Simulation summary

Within DFT (LDA), neutral nitrogen in an interstitial position in B8 Os1 Ru3 [Amm2] (36-atom simulation cell) is found to have a density of states within about 0.4 eV of the Fermi level of 0.211 states/eV per atom.
A freestanding sheet of As1 B1 [P63/mmc] (2-layer stack) was studied in rev-vdW-DF2, where its electron affinity equals 4.9 eV.